{"compound": "Mg3ScS4", "space_group": "I4/mmm", "method": "r2SCAN", "plasma frequency [eV]": 2.61, "rms Fermi velocity [×10⁵ m/s]": 3.86, "resistivity times mean free path [×10⁻¹⁶ Ω m²]": 29.9, "lowest plasma frequency [eV]": 0.71, "highest plasma frequency [eV]": 3.16, "resistivity times mean free path along best axis [×10⁻¹⁶ Ω m²]": 20.7}
{"compound": "BaAu2In2", "space_group": "I4/mmm", "method": "r2SCAN", "plasma frequency [eV]": 5.21, "rms Fermi velocity [×10⁵ m/s]": 6.74, "resistivity times mean free path [×10⁻¹⁶ Ω m²]": 13.3, "lowest plasma frequency [eV]": 4.24, "highest plasma frequency [eV]": 5.63, "resistivity times mean free path along best axis [×10⁻¹⁶ Ω m²]": 11.2}
{"compound": "YNiIn", "space_group": "P-62m", "method": "r2SCAN", "plasma frequency [eV]": 3.71, "rms Fermi velocity [×10⁵ m/s]": 3.38, "resistivity times mean free path [×10⁻¹⁶ Ω m²]": 14.3, "lowest plasma frequency [eV]": 3.10, "highest plasma frequency [eV]": 4.70, "resistivity times mean free path along best axis [×10⁻¹⁶ Ω m²]": 9.10}
{"compound": "LaYIn4", "space_group": "Imm2", "method": "r2SCAN", "plasma frequency [eV]": 3.20, "rms Fermi velocity [×10⁵ m/s]": 4.37, "resistivity times mean free path [×10⁻¹⁶ Ω m²]": 22.9, "lowest plasma frequency [eV]": 2.91, "highest plasma frequency [eV]": 3.34, "resistivity times mean free path along best axis [×10⁻¹⁶ Ω m²]": 18.9}
{"compound": "RuRh9Pt2", "space_group": "P4/mmm", "method": "r2SCAN", "plasma frequency [eV]": 7.05, "rms Fermi velocity [×10⁵ m/s]": 4.54, "resistivity times mean free path [×10⁻¹⁶ Ω m²]": 4.83, "lowest plasma frequency [eV]": 6.21, "highest plasma frequency [eV]": 7.44, "resistivity times mean free path along best axis [×10⁻¹⁶ Ω m²]": 4.41}
{"compound": "In3Ga", "space_group": "Imm2", "method": "r2SCAN", "plasma frequency [eV]": 9.24, "rms Fermi velocity [×10⁵ m/s]": 13.6, "resistivity times mean free path [×10⁻¹⁶ Ω m²]": 8.07, "lowest plasma frequency [eV]": 8.70, "highest plasma frequency [eV]": 9.98, "resistivity times mean free path along best axis [×10⁻¹⁶ Ω m²]": 7.03}
{"compound": "ScMnAl5", "space_group": "P4/mmm", "method": "r2SCAN", "plasma frequency [eV]": 3.43, "rms Fermi velocity [×10⁵ m/s]": 4.31, "resistivity times mean free path [×10⁻¹⁶ Ω m²]": 19.4, "lowest plasma frequency [eV]": 3.23, "highest plasma frequency [eV]": 3.82, "resistivity times mean free path along best axis [×10⁻¹⁶ Ω m²]": 15.8}
{"compound": "La3Mo2N6", "space_group": "I4/mmm", "method": "r2SCAN", "plasma frequency [eV]": 3.55, "rms Fermi velocity [×10⁵ m/s]": 4.25, "resistivity times mean free path [×10⁻¹⁶ Ω m²]": 18.2, "lowest plasma frequency [eV]": 1.20, "highest plasma frequency [eV]": 4.26, "resistivity times mean free path along best axis [×10⁻¹⁶ Ω m²]": 12.7}
{"compound": "Y12Cu6Ga", "space_group": "Im-3", "method": "r2SCAN", "plasma frequency [eV]": 1.59, "rms Fermi velocity [×10⁵ m/s]": 2.40, "resistivity times mean free path [×10⁻¹⁶ Ω m²]": 50.0}
{"compound": "Ca2Mo2Si2C", "space_group": "C2/m", "method": "r2SCAN", "plasma frequency [eV]": 2.31, "rms Fermi velocity [×10⁵ m/s]": 3.00, "resistivity times mean free path [×10⁻¹⁶ Ω m²]": 29.1, "lowest plasma frequency [eV]": 1.98, "highest plasma frequency [eV]": 2.62, "resistivity times mean free path along best axis [×10⁻¹⁶ Ω m²]": 23.7}
{"compound": "HfTaSe4", "space_group": "C2/m", "method": "r2SCAN+rVV10", "plasma frequency [eV]": 3.49, "rms Fermi velocity [×10⁵ m/s]": 5.70, "resistivity times mean free path [×10⁻¹⁶ Ω m²]": 23.5, "lowest plasma frequency [eV]": 1.12, "highest plasma frequency [eV]": 4.47, "resistivity times mean free path along best axis [×10⁻¹⁶ Ω m²]": 14.9}
{"compound": "Ca6AuIn3", "space_group": "P21/m", "method": "r2SCAN", "plasma frequency [eV]": 1.44, "rms Fermi velocity [×10⁵ m/s]": 2.53, "resistivity times mean free path [×10⁻¹⁶ Ω m²]": 64.8, "lowest plasma frequency [eV]": 1.09, "highest plasma frequency [eV]": 1.89, "resistivity times mean free path along best axis [×10⁻¹⁶ Ω m²]": 39.8}
{"compound": "La2Ni3IrGe4", "space_group": "P-4m2", "method": "r2SCAN", "plasma frequency [eV]": 3.81, "rms Fermi velocity [×10⁵ m/s]": 4.36, "resistivity times mean free path [×10⁻¹⁶ Ω m²]": 15.6, "lowest plasma frequency [eV]": 2.21, "highest plasma frequency [eV]": 4.40, "resistivity times mean free path along best axis [×10⁻¹⁶ Ω m²]": 11.9}
{"compound": "K3LiCd2F9", "space_group": "P-3m1", "method": "r2SCAN", "plasma frequency [eV]": 0.94, "rms Fermi velocity [×10⁵ m/s]": 1.74, "resistivity times mean free path [×10⁻¹⁶ Ω m²]": 101, "lowest plasma frequency [eV]": 0.61, "highest plasma frequency [eV]": 1.07, "resistivity times mean free path along best axis [×10⁻¹⁶ Ω m²]": 79.1}
{"compound": "V5Ge2Si", "space_group": "I4/mcm", "method": "r2SCAN", "plasma frequency [eV]": 1.36, "rms Fermi velocity [×10⁵ m/s]": 1.58, "resistivity times mean free path [×10⁻¹⁶ Ω m²]": 48.1, "lowest plasma frequency [eV]": 1.35, "highest plasma frequency [eV]": 1.37, "resistivity times mean free path along best axis [×10⁻¹⁶ Ω m²]": 46.5}
{"compound": "MgZrRuPt", "space_group": "F-43m", "method": "r2SCAN", "plasma frequency [eV]": 2.61, "rms Fermi velocity [×10⁵ m/s]": 5.68, "resistivity times mean free path [×10⁻¹⁶ Ω m²]": 43.1}
{"compound": "ZnCrIrO6", "space_group": "P42nm", "method": "r2SCAN", "plasma frequency [eV]": 0.51, "rms Fermi velocity [×10⁵ m/s]": 1.17, "resistivity times mean free path [×10⁻¹⁶ Ω m²]": 251, "lowest plasma frequency [eV]": 0.23, "highest plasma frequency [eV]": 0.60, "resistivity times mean free path along best axis [×10⁻¹⁶ Ω m²]": 185}
{"compound": "ZrTaSe4", "space_group": "C2/m", "method": "r2SCAN+rVV10", "plasma frequency [eV]": 3.43, "rms Fermi velocity [×10⁵ m/s]": 5.51, "resistivity times mean free path [×10⁻¹⁶ Ω m²]": 23.6, "lowest plasma frequency [eV]": 1.16, "highest plasma frequency [eV]": 4.38, "resistivity times mean free path along best axis [×10⁻¹⁶ Ω m²]": 15.2}
{"compound": "SrRuGa2", "space_group": "R-3m", "method": "r2SCAN", "plasma frequency [eV]": 4.52, "rms Fermi velocity [×10⁵ m/s]": 6.30, "resistivity times mean free path [×10⁻¹⁶ Ω m²]": 16.4, "lowest plasma frequency [eV]": 1.30, "highest plasma frequency [eV]": 5.45, "resistivity times mean free path along best axis [×10⁻¹⁶ Ω m²]": 11.4}
{"compound": "NiRh2Pt9", "space_group": "P4/mmm", "method": "r2SCAN", "plasma frequency [eV]": 6.04, "rms Fermi velocity [×10⁵ m/s]": 4.14, "resistivity times mean free path [×10⁻¹⁶ Ω m²]": 6.42, "lowest plasma frequency [eV]": 5.52, "highest plasma frequency [eV]": 6.29, "resistivity times mean free path along best axis [×10⁻¹⁶ Ω m²]": 6.08}
{"compound": "BaPdAg2", "space_group": "Cmcm", "method": "r2SCAN", "plasma frequency [eV]": 3.41, "rms Fermi velocity [×10⁵ m/s]": 5.79, "resistivity times mean free path [×10⁻¹⁶ Ω m²]": 25.3, "lowest plasma frequency [eV]": 2.87, "highest plasma frequency [eV]": 3.71, "resistivity times mean free path along best axis [×10⁻¹⁶ Ω m²]": 22.5}
{"compound": "Hf2Ir5Ga", "space_group": "Pbam", "method": "r2SCAN", "plasma frequency [eV]": 2.41, "rms Fermi velocity [×10⁵ m/s]": 2.56, "resistivity times mean free path [×10⁻¹⁶ Ω m²]": 26.8, "lowest plasma frequency [eV]": 2.18, "highest plasma frequency [eV]": 2.57, "resistivity times mean free path along best axis [×10⁻¹⁶ Ω m²]": 22.1}
{"compound": "La3Sc2Ge3", "space_group": "P63/mcm", "method": "r2SCAN", "plasma frequency [eV]": 1.76, "rms Fermi velocity [×10⁵ m/s]": 2.28, "resistivity times mean free path [×10⁻¹⁶ Ω m²]": 40.8, "lowest plasma frequency [eV]": 1.61, "highest plasma frequency [eV]": 2.03, "resistivity times mean free path along best axis [×10⁻¹⁶ Ω m²]": 33.1}
{"compound": "Mn6Sn2CN", "space_group": "P4/mmm", "method": "r2SCAN", "plasma frequency [eV]": 3.37, "rms Fermi velocity [×10⁵ m/s]": 4.30, "resistivity times mean free path [×10⁻¹⁶ Ω m²]": 19.9, "lowest plasma frequency [eV]": 3.23, "highest plasma frequency [eV]": 3.64, "resistivity times mean free path along best axis [×10⁻¹⁶ Ω m²]": 18.7}
{"compound": "CrNi6Zn", "space_group": "P4/mmm", "method": "r2SCAN", "plasma frequency [eV]": 3.40, "rms Fermi velocity [×10⁵ m/s]": 2.24, "resistivity times mean free path [×10⁻¹⁶ Ω m²]": 13.0, "lowest plasma frequency [eV]": 2.62, "highest plasma frequency [eV]": 3.72, "resistivity times mean free path along best axis [×10⁻¹⁶ Ω m²]": 10.7}
{"compound": "Y3Mg3IrPtCu", "space_group": "P-6", "method": "r2SCAN", "plasma frequency [eV]": 3.30, "rms Fermi velocity [×10⁵ m/s]": 3.25, "resistivity times mean free path [×10⁻¹⁶ Ω m²]": 17.8, "lowest plasma frequency [eV]": 2.60, "highest plasma frequency [eV]": 4.38, "resistivity times mean free path along best axis [×10⁻¹⁶ Ω m²]": 9.82}
{"compound": "HfTa5C6", "space_group": "C2/m", "method": "r2SCAN", "plasma frequency [eV]": 6.74, "rms Fermi velocity [×10⁵ m/s]": 8.34, "resistivity times mean free path [×10⁻¹⁶ Ω m²]": 9.32, "lowest plasma frequency [eV]": 6.37, "highest plasma frequency [eV]": 6.92, "resistivity times mean free path along best axis [×10⁻¹⁶ Ω m²]": 8.79}
{"compound": "TiTaFe2", "space_group": "Fm-3m", "method": "r2SCAN", "plasma frequency [eV]": 4.72, "rms Fermi velocity [×10⁵ m/s]": 4.74, "resistivity times mean free path [×10⁻¹⁶ Ω m²]": 10.7, "spin polarisation of current [%]": 67}
{"compound": "Gd3Au4Al2", "space_group": "C2/m", "method": "r2SCAN", "plasma frequency [eV]": 2.99, "rms Fermi velocity [×10⁵ m/s]": 3.82, "resistivity times mean free path [×10⁻¹⁶ Ω m²]": 22.5, "lowest plasma frequency [eV]": 2.30, "highest plasma frequency [eV]": 3.68, "resistivity times mean free path along best axis [×10⁻¹⁶ Ω m²]": 15.6}
{"compound": "MgGaSn", "space_group": "I4mm", "method": "r2SCAN", "plasma frequency [eV]": 9.41, "rms Fermi velocity [×10⁵ m/s]": 13.6, "resistivity times mean free path [×10⁻¹⁶ Ω m²]": 7.91, "lowest plasma frequency [eV]": 8.29, "highest plasma frequency [eV]": 9.92, "resistivity times mean free path along best axis [×10⁻¹⁶ Ω m²]": 7.24}
{"compound": "Sr4AgIn3", "space_group": "P4/mmm", "method": "r2SCAN", "plasma frequency [eV]": 4.67, "rms Fermi velocity [×10⁵ m/s]": 7.04, "resistivity times mean free path [×10⁻¹⁶ Ω m²]": 17.3, "lowest plasma frequency [eV]": 3.91, "highest plasma frequency [eV]": 5.00, "resistivity times mean free path along best axis [×10⁻¹⁶ Ω m²]": 15.5}
{"compound": "Ca5MgAg4", "space_group": "P4/mmm", "method": "r2SCAN", "plasma frequency [eV]": 5.36, "rms Fermi velocity [×10⁵ m/s]": 5.91, "resistivity times mean free path [×10⁻¹⁶ Ω m²]": 11.9, "lowest plasma frequency [eV]": 4.86, "highest plasma frequency [eV]": 5.60, "resistivity times mean free path along best axis [×10⁻¹⁶ Ω m²]": 11.1}